Computed values

At the r²SCAN+rVV10 level, AgPb3BiTe5 (#160) shows a volumetric mass density of 8.12 g cm⁻³, an energy relative to competing phases of 22 meV atom⁻¹ and an atomisation energy per atom of 3.11 eV per atom.

At the r²SCAN+rVV10 level, Y2CBr2 (#166) shows a volumetric mass density of 4.92 g cm⁻³, an energy relative to competing phases of -32 meV atom⁻¹ and an atomisation energy per atom of 5.43 eV per atom.

At the DFT-r2SCAN level, CaIr2P2 (#139) shows a volumetric mass density of 10.33 g cm⁻³, an atomisation energy per atom of 5.47 eV per atom and an electronic density of states at the Fermi level N(E_F) of 0.391 per eV per atom.

At the DFT-r2SCAN level, RbSbO2 (#15) shows a volumetric mass density of 4.71 g cm⁻³, an energy relative to competing phases of -37 meV atom⁻¹ and an atomisation energy per atom of 3.88 eV per atom.

According to DFT-r2SCAN, Na2SrHgAs2 (#26) has a volumetric mass density of 5.35 g cm⁻³, an energy relative to competing phases of -12 meV atom⁻¹ and an atomisation energy per atom of 2.45 eV per atom.

According to DFT-r2SCAN, LuPt2Au (I-4m2) has a volumetric mass density of 18.15 g cm⁻³, an atomisation energy per atom of 5.71 eV per atom and an electronic density of states at the Fermi level N(E_F) of 0.249 per eV per atom.

According to DFT-PBEsol, Ti2O3S (#5) has a volumetric mass density of 3.41 g cm⁻³.

According to r²SCAN+rVV10, KTeSe (#92) has a volumetric mass density of 3.53 g cm⁻³ and an atomisation energy per atom of 2.73 eV per atom.